First-principles data

| compound | symmetry | system | theory | V/N [Å³ per atom] |
|---|---|---|---|---|
| Bi2S2Te | Immm | - | PET-OMat-S (machine-learned potential) | 33.6 |
| Cu4Co8Sn3Si | #166 | at 8 GPa | DFT (PBEsol) | 11.6 |